Computed values

formula & symmetry & functional & ΔE$_f$ [eV/atom] \\
\hline
full-Heusler Ru$_2$VSi & - & HSE06+D3 & -0.97 \\
Tl$_4$Nb$_2$S$_{11}$ & P-1, no. 2 & HSE06, corrected for spin-orbit coupling & -0.59 \\